Calculated properties

Cd6MgZnS8 (space group Pm) by BLYP (remark: doubtful: it includes the strain energy of another functional's geometry) → energy of mixing from Cd3ZnS4 and Cd3MgS4 in the R3m structure 0.345 meV/atom
Al3 As2 Ga1 N1 P1 (space group Cm) by GFN1-xTB (tight binding) → transverse speed of sound in a polycrystal 3.026 km/s, elastic Debye temperature 376.7 K
C3 Si2 Ti1 (space group P3m1), Zr incorporated on the Ti sublattice (Zr_Ti), substitution level 1/9 by LDA → calculated widest gap near the Fermi level 1.019 eV, calculated gap between filled and empty levels 1.019 eV
CsMnBr3 (cesium manganese bromide) (space group P63/mmc), neutral Cs vacancy defect (v_Cs), 30-atom supercell by WC (remark: not the ground state) → net spin moment of the cell 29 μB, largest spin moment on one atom 4.382 μB
MgY2Cu2 intermetallic (space group P4/mbm), neutral Mg vacancy defect (v_Mg), 30-atom supercell by r2SCAN → density of states within about 0.4 eV of the Fermi level 0.815 states/eV per atom
Ba3 Mg2 O14 Si4 Sr1 (space group Cm) by vdW-DF-C09 (remark: doubtful: it includes the strain energy of another functional's geometry) → energy of mixing from Ba2MgSi2O7 and Sr2MgSi2O7 in the P-421m structure 0.559 meV/atom
Ti4Zn intermetallic (space group Fmmm) by PBEsol → volume 15.9 Å³/atom
Hf4GaSnN2 (hafnium gallium tin nitride) (space group P-6m2), Ta incorporated on the Hf sublattice (Ta_Hf) (site 2 of 2), substitution level 1/16 by PBEsol → density of states within about 0.4 eV of the Fermi level 0.366 states/eV per atom
MgCd2HgS4 (space group Pm) by r2SCAN → lattice constant a 6.725 Å, lattice constant b 4.141 Å, lattice constant c 7.136 Å
Ba2Pt3PdGa4 intermetallic (space group C222), Sn incorporated on the Ga sublattice (Sn_Ga) (site 3 of 3), substitution level 1/12 by r2SCAN → substitution energy 0.11 eV
ZrTiSn intermetallic (space group P4/nmm), (001)-oriented surface, t_film = 7.7 Å by r2SCAN+SOC → work function 3.59 eV
ScV2 intermetallic (space group I4/mmm), (110)-oriented surface, t_film = 9.0 Å by SevenNet-l3i5 (machine-learned potential) → surface energy 1.61 J/m2
K2PtCl6-type Rb2HfCl6 by r2SCAN+rVV10 → volume 28.0 Å³/atom
C1 N4 Ta3 V2 (space group P-6m2), Zr incorporated on the Ta sublattice (Zr_Ta) (site 1 of 2), substitution level 1/12 by MACE-MPA-0 (machine-learned potential) → substitution energy -0.46 eV
BaAuNiSn2 intermetallic (space group P4/nmm), (100)-oriented surface, t_film = 4.7 Å by SCAN+rVV10 → work function 2.90 eV
Ni2ZnAl2 intermetallic (space group P-3m1), neutral Ni vacancy defect (v_Ni), 30-atom simulation cell, with respect to the elemental phases by r2SCAN → formation energy 1.56 eV